Calculated properties

We ran hybrid DFT (HSE06) on interstitial Ar in beta-MoSi2 in P6222 (remark: this charge state isn't settled) and found that its distance from the Ar atom to its nearest neighbour, Mo (charge +2) is 2.20 Å, its distance from the Ar atom to its nearest neighbour, Si (charge 0) is 2.25 Å and its distance from the Ar atom to its nearest neighbour, Si (charge -2) is 2.33 Å.